| crystal | case | functional | remark | barrier height from the adsorbed reactant to the transition state [eV] |
|---|---|---|---|---|
| reaction HCOOH* → HCO* + OH* on Ru(0001) precovered with 1.9 (MeCp) per nm² | surface cell area 1.59 nm² | rev-vdW-DF2 | this method missed its lab check on clean surfaces' barriers | 0.30 |